Calculated properties

r²SCAN ΔSCF on HSE06 geometries predicts that a Si atom (bonded to 1 H at 1.49 Å and 3 O at 1.60 to 1.63 Å; bonded to the added H; 1.3 Å into the amorphous SiO2 from the interface) at an O vacancy with added H (charge +1; at the interface) in a stack of amorphous SiO2 with an amorphous HfO2 overlayer (remark: atoms' shifts narrowly missed their lab check; one small model of the interface; the frozen core made Si's shifts 12% too large in test molecules) has a core-level Si 2p binding-energy shift (relative to the mean line inside the amorphous SiO2 without the defect) of 0.31 eV.
PW6B95-D3(BJ)//ωB97X-D3(BJ) predicts that the gas-phase reaction Sc(OH)Br2 + H2O → Sc(OH)2Br + HBr (remark: the same calculation in ωB97M-V missed its lab check on transition metals' reaction enthalpies) has a reaction enthalpy at 298 K of 37.6 kJ/mol.
LAK on r²SCAN geometries gives an O atom (bonded to 3 In; 2.85 Å from the defect) at interstitial H (charge -1; as a hydroxyl; nearest metals In at 2.5 Å, In at 2.6 Å, In at 2.7 Å, In at 2.8 Å and In at 2.9 Å) in non-crystalline In2O3 (remark: such values missed their lab check; a learned potential made the glass; it may ionize in a larger cell; metals trap two of the electrons, and in HSE06 such forms are almost never as stable as charge +1; includes a lasting rearrangement of the glass; the sign means little, as η is near 1) a quadrupole coupling C_Q of ¹⁷O of -4.16 MHz.
PBEsol + dilute-defect thermodynamics gives Al6Re [Cmcm] (0.2 at.% Al-rich) (remark: the same calculation in r2SCAN missed its lab check on diffusion in compounds; a lower path may exist; may not be converged with the cell's size) an effective activation energy at 300 °C of diffusion by the Re vacancy, formation plus migration (along a) of 4.18 eV.
HSE06 gives nitrogen substituting for oxygen in amorphous gallium zinc oxide with Ga:Zn = 1:1 (O site originally coordinated by three Ga atoms at 1.85, 1.86 and 1.87 Å) (remark: a learned potential made the glass; not checked against measurements, and a related check on crystals missed; one site in one model) a reaction energy of filling the O vacancy (negative if favourable) (from ½N2, charge 0 when empty and -1 when filled, Fermi level at the conduction band minimum) of -0.19 eV and a reaction energy of filling the O vacancy (negative if favourable) (from ½N2, charge +2 when empty and -1 when filled, Fermi level at the conduction band minimum) of -2.03 eV.
r2SCAN predicts that an In atom (with a share of the trapped electrons; neighbours O at 2.07, 2.20, 2.24 and 2.31 Å; H at 2.30 Å; nearest metal In at 2.80 Å; 1.95 Å from the defect) at an O vacancy with one H 2.3 Å away (charge -1; as H on metal; the missing O was bonded to 3 In and 1 Ga; the metals nearest to the vacant site are In at 1.9 Å, In at 1.9 Å, Ga at 2.1 Å, In at 2.6 Å and Ga at 3.6 Å) in non-crystalline InGaZnO4 (remark: such values missed their lab check, which had only other elements; a learned potential made the glass; it may ionize in a larger cell; metals trap two of the electrons, and in HSE06 such forms are almost never as stable as charge +1) has a quadrupole coupling C_Q of ¹¹⁵In of -283 MHz and a field-gradient asymmetry η of 0.22.
rev-vdW-DF2 gives an ordered monolayer of the alkyne C14H26 (R-C≡CH → RCC* + ½ H2, R = dodecyl) on Ag(111) (clean surface) (4.63 molecules/nm², 1 per cell) (remark: this kind of calculation missed its lab check) a monolayer thickness (from the uncoated surface's top atom to the molecules', not counting H) of 14.4 Å.
optB86b-vdW on r²SCAN geometries gives Ni migration by the vacancy mechanism in ScAl [Pm-3m] (on Al's site, paired with a vacancy of Al, rich limits set by the pure elements or spontaneous vacancies, ignoring other compounds) (remark: the same calculation in r2SCAN missed its lab check; the whole cell distorts, so it may depend on the cell's size; diffusion in real samples may be far faster) an activation energy of diffusion with equilibrium vacancies (Sc-rich) of 2.55 eV and an activation energy of diffusion with equilibrium vacancies (Al-rich) of 3.51 eV.
rev-vdW-DF2 predicts that the band of the O-H stretch of hydrogen-bonded OH bonded to Hf and Si (one mode per cell) at the reacting site before the step O-HfCl3* + H → O-HfCl2* + HCl (earlier: HfCl4 binds at O-H and loses Cl as HCl) on α-cristobalite SiO2(101) with a single-silanol density of 4.9 nm⁻² (simulation cell of 1.6 nm²) has a mean length of the stretching bonds of 0.990 Å.
harmonic transition-state theory on rev-vdW-DF2 predicts that the reaction Rh(CH3C(O)CHC(CH2)O)(acac)2* → Rh(acac)2* + CH3C(O)CHC(CH2)O* on Rh(111) precovered with 23.5 B per nm² (1.57 nm² cell, acac: acetylacetonate) (remark: this method missed its lab check on clean surfaces' barriers; the surface itself rearranges; the layer rearranges into a higher form than its reference, and a lower one may exist; the layer has a lower arrangement that the search missed; counts from the reactant's rearranged layer; the search may have missed a lower arrangement of the layer) has a log10 of the backward rate constant in s⁻¹ (300 °C, per site at unit coverages) of -14.0.
HSE06 on r²SCAN+rVV10 geometries gives Hf0.5Zr0.5O2:Sc (Pca2₁, 12.5% cation-site substitution, 3.12% of O sites vacant for charge balance) (film orientation (111), biaxial strain -2%, one Hf14Zr14Sc4O62 SQS, switching path: uniform, via tetragonal) (remark: not checked against measurements; the polar phase is strongly distorted) a switching barrier of 14.7 meV per formula unit.
r²SCAN on HSE06 geometries predicts that a substitutional Pt impurity at the Si site (Pt_Si) in 4H-SiC (4H polytype, charge 0, spin 1, on the hexagonal site of Si, about Cs symmetry, nucleus: C with 3 Si at 1.85 to 1.86 Å and 1 Pt at 2.09 Å, 2.09 Å from the atom with the most spin) (remark: the ground state is unsure) has a net spin on the atom (in its Voronoi cell) of 0.260 electrons.